Crystal & Symmetry & Method & Shear modulus [GPa] & Young's modulus [GPa] \\
\hline
Sc3Rh7P4 & C2/m & r²SCAN+rVV10 & 86 & 226 \\
orthorhombic Rh₄NiCa₂B₄ & #69 & r2SCAN meta-GGA & 95 & 239 \\
tetragonal Ga₂Co₅Mn & #139 & r2SCAN meta-GGA & 97 & 248 \\
tetragonal Nb₄TaGe₃ & #140 & r2SCAN meta-GGA & 104 & 264 \\
orthorhombic Au₂SrGeS₄ & #23 & r²SCAN+rVV10 & 11 & 29 \\
I-copper(I) tetrathiomolybdate & #121 & r²SCAN+rVV10 & 22 & 54 \\
orthorhombic Nb₂Ge & #62 & r2SCAN meta-GGA & 100 & 255 \\
tetragonal CuTh₂C₂ & #139 & r2SCAN meta-GGA & 66 & 168 \\